First-principles data

Task: estimate the PBE+D3(BJ) result for a 2D form of Sn2S3Se in Pm (1L).
Answer: conduction-band effective mass 0.36 mₑ

Task: estimate the HSE06@PBE result for a slab cut parallel to the (110) plane of zinc selenide (approx. thickness 10 Å, O instead of the outermost Se).
Answer: theoretical direct gap Eg,dir 1.371 eV